First-principles data

crystal  symmetry  case  theory  remark  result
MgCdZn2S4  Pm  +1.5% biaxial strain in the (001) plane  PBE  -  hole mass (harmonic mean over directions) 0.427 m_e; energy relative to the unstrained cell 2.999 meV/atom; mean in-plane stress, positive in tension 1.560 GPa
Li3PS4 (lithium thiophosphate)  I-42m  -  PBE+D3(BJ)  -  hole mass (harmonic mean over directions) 1.429 m_e
In3GaP4 (indium gallium phosphide)  Cm  (001)-plane biaxial strain: -0.75%  LDA  doubtful: the gap is so narrow that the bands may be inverted  hole mass (harmonic mean over directions) 0.087 m_e
Ba2BiTaS6 (barium bismuth tantalum sulfide)  Fm-3m  -  LDA  -  hole mass (harmonic mean over directions) 0.560 m_e
ScYSi2O7  C2/m  C2 atomic arrangement with 67% mixed pairs  PBE  doubtful  hole mass (harmonic mean over directions) 2.422 m_e
Mg5CdO6 (magnesium cadmium oxide)  C2/m  (001)-plane biaxial strain: +1.5%  PBEsol  doubtful  hole mass (harmonic mean over directions) 1.270 m_e
Cd2HgZn3Te6 (cadmium mercury zinc telluride)  P3m1  -  PBE+D3(BJ)  -  hole mass (harmonic mean over directions) 0.155 m_e
Ga2In4Se5S  -  isolated sheet, under an in-plane biaxial strain of -1.5%  PBEsol  -  hole mass (harmonic mean over directions) 2.793 m_e; energy relative to the unstrained cell 3.914 meV/atom; mean in-plane stress, positive in tension -1.254 N/m
Mg2ZnO3 (magnesium zinc oxide)  P-3m1  -  PBEsol  -  hole mass (harmonic mean over directions) 1.062 m_e
ZrTi3O8 (zirconium titanium oxide)  P-4m2  ε_biax = -3.6% in the (110) plane, all other strains zero  rev-vdW-DF2  doubtful  hole mass (harmonic mean over directions) 1.970 m_e
Cs3BrI2  P4/mmm  +1.5% biaxial strain in the (001) plane  LDA  -  hole mass (harmonic mean over directions) 1.084 m_e; energy relative to the unstrained cell 2.159 meV/atom; mean in-plane stress, positive in tension 0.553 GPa
CaZrO3 (calcium zirconate)  Pm-3m  in the unit cell of CaTiO3  LDA (VWN)  doubtful  hole mass (harmonic mean over directions) 0.566 m_e
cubic rubidium manganese fluoride  -  ε_biax = +2% in the (001) plane, all other strains zero  PBEsol  doubtful  hole mass (harmonic mean over directions) 2.984 m_e
MgZn2O3 (magnesium zinc oxide)  P3m1  (0001)-plane biaxial strain: -1.2%  PBEsol  -  hole mass (harmonic mean over directions) 0.729 m_e; energy relative to the unstrained cell 2.415 meV/atom; mean in-plane stress, positive in tension -2.599 GPa
Bi2ScSbSe6  R3m  -  LDA  -  hole mass (harmonic mean over directions) 0.244 m_e
YLuSe2F2  R-3m  +0.8% biaxial strain in the (0001) plane  PBE  -  hole mass (harmonic mean over directions) 0.423 m_e; energy relative to the unstrained cell 1.209 meV/atom; mean in-plane stress, positive in tension 1.152 GPa
BaCaMg4P4 (barium calcium magnesium phosphide)  P2/m  -  PBEsol  -  hole mass (harmonic mean over directions) 0.343 m_e
Pb2HfTiO6 (lead hafnium titanium oxide)  Fm-3m  -  PBE+U  -  hole mass (harmonic mean over directions) 0.744 m_e; shear modulus (Hill average) 78.98 GPa; Young's modulus (Hill average) 204.3 GPa; elastic constant C11 289.9 GPa; elastic constant C12 101.8 GPa
Sr2ZrHfO6 (strontium zirconium hafnium oxide)  P4/mmm  -  r2SCAN  doubtful  hole mass (harmonic mean over directions) 1.312 m_e
Sn2TiS3Se3  -  isolated sheet  r2SCAN  -  hole mass (harmonic mean over directions) 0.232 m_e
NbTaLiNaO6  C2  -  LDA  -  hole mass (harmonic mean over directions) 1.978 m_e
LaBiAl2O6 (lanthanum bismuth aluminum oxide)  I-42m  -  PBE  doubtful  hole mass (harmonic mean over directions) 1.380 m_e
CaO2  I4/mmm  -  LDA  doubtful  hole mass (harmonic mean over directions) 1.875 m_e
InAlN2 (indium aluminum nitride)  Pna21  under uniaxial strain of +2% in the [010] direction  PBE  -  hole mass (harmonic mean over directions) 0.468 m_e; energy relative to the unstrained cell 3.308 meV/atom; uniaxial stress, positive in tension 4.130 GPa